Computed values

| compound | symmetry | functional | bulk modulus B_0 [GPa] |
|---|---|---|---|
| V4Mn5Ru | P4/mmm | r²SCAN | 110 |
| Ag5Al6 | #8 | r²SCAN | 100 |
| Sn5Te7 | #12 | r²SCAN+rVV10 | 31 |
| CaAl2Se2S2 | Cccm | r²SCAN | 41 |
| VCo2Pt6 | #69 | r²SCAN | 240 |
| Sr2Pd2Sb | #15 | r²SCAN+rVV10 | 64 |
| Sr3ScP3 | Pnma | r²SCAN+rVV10 | 47 |
| C2H8N4O6Zn | #2 | r²SCAN+rVV10 | 27 |
| W3MoSe2S6 | #156 | r²SCAN+rVV10 | 58 |
| ZrSeS2 | #11 | r²SCAN+rVV10 | 39 |
| Ti3Si | Cmcm | r²SCAN | 138 |
| BaYMg6 | #187 | r²SCAN | 31 |